Simulation summary

PBEsol gives CaCu₃O₄ (calcium copper oxide) (Cmmm, No. 65) (remark: doubtful; without LO-TO splitting) a highest phonon wavenumber at q = 0 (without LO–TO splitting) of 563 cm-1.

PBEsol gives Ca₂GaSe₄ (calcium gallium selenide) (P2₁/c, No. 14) (remark: without LO-TO splitting) a highest phonon wavenumber at q = 0 (without LO–TO splitting) of 279 cm-1.

EAM (force field) predicts that the Ta-W-Mo compound Ta₅WMo₆ (Immm, No. 71) (remark: without LO-TO splitting) has a highest phonon wavenumber at q = 0 (without LO–TO splitting) of 238 cm-1.

PET-OMAD-S+D3(BJ) (machine-learned potential) predicts that GaAlTe₂ (gallium aluminum telluride) (P-6m2, No. 187) (remark: without LO-TO splitting) has a highest phonon wavenumber at q = 0 (without LO–TO splitting) of 438 cm-1.

PET-OMat-S (machine-learned potential) gives BaLi4As2 (R-3m) (remark: without LO-TO splitting) a highest phonon wavenumber at q = 0 (without LO–TO splitting) of 389 cm-1.

PET-OMat-S (machine-learned potential) predicts that C₂GeSi₂Sn (I-4m2, No. 119) (remark: without LO-TO splitting) has a highest phonon wavenumber at q = 0 (without LO–TO splitting) of 610 cm-1.

PET-OMAD-S (machine-learned potential) predicts that the La-Rh-Pt-Pb compound La₂RhPt₃Pb₄ (P-4m2, No. 115) (remark: without LO-TO splitting) has a highest phonon wavenumber at q = 0 (without LO–TO splitting) of 175 cm-1.

PBEsol gives PdPtNiSi3 (Pmm2) (remark: without LO-TO splitting) a highest phonon wavenumber at q = 0 (without LO–TO splitting) of 412 cm-1.

r2SCAN predicts that PS₂ScSe₂ (P1, No. 1) (remark: without LO-TO splitting) has a highest phonon wavenumber at q = 0 (without LO–TO splitting) of 569 cm-1.

PBEsol gives BeMgO₂ (beryllium magnesium oxide) (I-42d, No. 122) (remark: without LO-TO splitting) a highest phonon wavenumber at q = 0 (without LO–TO splitting) of 712 cm-1.

PBEsol predicts that BiY2FeO6 (R3) (remark: not the ground state; without LO-TO splitting) has a highest phonon wavenumber at q = 0 (without LO–TO splitting) of 568 cm-1.

PET-OMAD-S (machine-learned potential) gives Zn₄As (zinc arsenide) (Pm-3m, No. 221) (remark: without LO-TO splitting) a highest phonon wavenumber at q = 0 (without LO–TO splitting) of 298 cm-1.

PBEsol gives In₂S₃Se₃Zr₂ (Pm, No. 6) (remark: without LO-TO splitting) a highest phonon wavenumber at q = 0 (without LO–TO splitting) of 279 cm-1.

PET-OMAD-S (machine-learned potential) predicts that the Pd-Au-In compound PdAuIn (I4mm, No. 107) (remark: without LO-TO splitting) has a highest phonon wavenumber at q = 0 (without LO–TO splitting) of 149 cm-1.

PET-OMat-S (machine-learned potential) gives Ag₂Cu₂CrTe₄ (silver copper chromium telluride) (C2/m, No. 12) (remark: without LO-TO splitting) a highest phonon wavenumber at q = 0 (without LO–TO splitting) of 190 cm-1.

SevenNet-0 (machine-learned potential) gives HfZrNb₂O₈ (hafnium zirconium niobium oxide) (Cm, No. 8) (remark: without LO-TO splitting) a highest phonon wavenumber at q = 0 (without LO–TO splitting) of 673 cm-1.

MACE-MPA-0 (machine-learned potential) predicts that the Cu-Ni-Cd compound Cu₃Ni₃Cd₂ (Pmmm, No. 47) (remark: without LO-TO splitting) has a highest phonon wavenumber at q = 0 (without LO–TO splitting) of 218 cm-1.

SevenNet-0 (machine-learned potential) gives CSi₅Sn₂ (Cmm2, No. 35) (remark: without LO-TO splitting) a highest phonon wavenumber at q = 0 (without LO–TO splitting) of 593 cm-1.

SevenNet-0 (machine-learned potential) gives BF₅Pb (Pmn2₁, No. 31) (remark: without LO-TO splitting) a highest phonon wavenumber at q = 0 (without LO–TO splitting) of 1125 cm-1.

PET-OMat-S (machine-learned potential) gives NbRuCoGa (F-43m) (remark: without LO-TO splitting) a highest phonon wavenumber at q = 0 (without LO–TO splitting) of 199 cm-1.

PBEsol gives the Fe-Co-Mn compound Fe₄Co₃Mn (Pmmm, No. 47) (remark: doubtful; without LO-TO splitting) a highest phonon wavenumber at q = 0 (without LO–TO splitting) of 290 cm-1.

PET-MAD-S 1.6 (machine-learned potential) gives NbV₂As (niobium vanadium arsenide) (Cmcm, No. 63) (remark: without LO-TO splitting) a highest phonon wavenumber at q = 0 (without LO–TO splitting) of 350 cm-1.

SevenNet-0 (machine-learned potential) predicts that BaSrAu2S2F2 (P4mm) (remark: without LO-TO splitting) has a highest phonon wavenumber at q = 0 (without LO–TO splitting) of 288 cm-1.

MACE-MPA-0 (machine-learned potential) predicts that Y4Pd3Pt (P4/mmm) (remark: without LO-TO splitting) has a highest phonon wavenumber at q = 0 (without LO–TO splitting) of 150 cm-1.